Compound, Case, Method, Exciton binding energy (lowest direct state) [eV], BSE refractive index at 589 nm, measured
double perovskite Sr2AlNbO6, "+1% (110) biaxial strain, out-of-plane dimension fixed", HSE06+BSE, 0.725, 2.198, -
alpha-cristobalite AlPO4, -, HSE06+BSE, 1.330, 1.539, "AlPO4 (berlinite, P3121): refractive index 1.524 (at 589 nm)"